DFT results

Mg3RhSn2 (space group Immm) | DFT (r2SCAN) | reflectance (450 nm) 45 % | reflectance (550 nm) 51 % | reflectance (633 nm) 54 % | reflectance (650 nm) 54 %
Ag4AuTe5 (space group I4/m) | r²SCAN+rVV10 | reflectance (450 nm) 27 % | reflectance (550 nm) 57 % | reflectance (633 nm) 79 % | reflectance (650 nm) 81 %
MgZr2N3 (space group Pnma) | DFT (r2SCAN) | reflectance (450 nm) 17 % | reflectance (550 nm) 9 % | reflectance (633 nm) 40 % | reflectance (650 nm) 43 %
Li4Pr3Ge4 (space group Immm) | DFT (r2SCAN) | reflectance (450 nm) 44 % | reflectance (550 nm) 43 % | reflectance (633 nm) 45 % | reflectance (650 nm) 46 %
Ni2AuSn2Sb2 (space group R-3m) | DFT (r2SCAN) | reflectance (450 nm) 61 % | reflectance (550 nm) 63 % | reflectance (633 nm) 64 % | reflectance (650 nm) 64 %
Ba2NiPdIn4 (space group Amm2) | DFT (r2SCAN) | reflectance (450 nm) 47 % | reflectance (550 nm) 47 % | reflectance (633 nm) 49 % | reflectance (650 nm) 50 %
TaWMo2 (space group Immm) | DFT (r2SCAN) | reflectance (450 nm) 59 % | reflectance (550 nm) 57 % | reflectance (633 nm) 59 % | reflectance (650 nm) 60 %
EuSn (space group Cmcm) | DFT (r2SCAN) | reflectance (450 nm) 44 % | reflectance (550 nm) 40 % | reflectance (633 nm) 39 % | reflectance (650 nm) 39 %